the reaction CCH2CHCH(O)CHC* → CHCH(O)CHC* + CH2C* on Ru(0001); RPBE//rev-vdW-DF2 (remark: not checked against measurements); reaction energy relative to isolated adsorbed species, without coadsorbate interactions: 0.06 eV
clean Mo(110), reaction HfCl4 → HfCl3* + Cl* at a full inhibitor layer of ethanol (bound by EtOH → C2H5O* + ½ H2; 5.9 per nm²), less one molecule per cell,, 1.54 nm² surface unit cell; rev-vdW-DF2//r²SCAN+rVV10 (remark: not checked against measurements; the inhibitors move aside, over an unknown barrier; the reference layer relaxed to a lower form); E(adsorbed products) − E(separated reactants): -0.45 eV
amorphous SiO2 with 4.1 OH per nm², reaction [CHO2]* + Ru(EtCp)2 → EtCp* + [CHO2]Ru(EtCp) (Ru(EtCp)2 = bis(ethylcyclopentadienyl)ruthenium) at a full inhibitor layer of HCOOH (bound by HCOOH + OH* → CHO2* + H2O; 4.1 per nm²), less one molecule per cell,, 1.45 nm² cell; r²SCAN+rVV10 (remark: not checked against measurements; one patch of a glass that a learned potential made; the slab has a lower form); E(adsorbed products) − E(separated reactants): 1.38 eV